First-principles data

At the r²SCAN level, YCo2GaC [#63] shows a computed band gap Eg of 0.0 eV.
At the r²SCAN level, SrIn2As2 [#194] shows a computed band gap Eg of 0.0 eV.
According to HSE, ilmenite-type ZnTiO3 [#148] has a computed band gap Eg of 4.8 eV. When it is measured, the band gap is 3.1 eV.
At the r²SCAN0 level, Hf7TaO16 [#1] shows a computed band gap Eg of 2.6 eV.
According to r²SCAN0, Sr24CrHf5O36 [#147] has a computed band gap Eg of 4.0 eV.
According to GGA-PBEsol, V3MoC [C2/m] has a computed band gap Eg of 0.0 eV.
At the HSE level, Li2SrI4 [#65] shows a computed band gap Eg of 4.7 eV.
According to HSE, Na3GaS3 [#14] has a computed band gap Eg of 4.0 eV.
At the HSE level, calcium ferrite-type MgAl2O4 [#62] shows a computed band gap Eg of 7.2 eV.
According to r²SCAN, Co4Ni3 [P63/m] has a computed band gap Eg of 0.0 eV.
At the r²SCAN level, Pt15Sc16WO56 [#166] shows a computed band gap Eg of 0.3 eV.
According to r²SCAN, ordered Cd0.5Zn0.5S [#122] has a computed band gap Eg of 2.0 eV.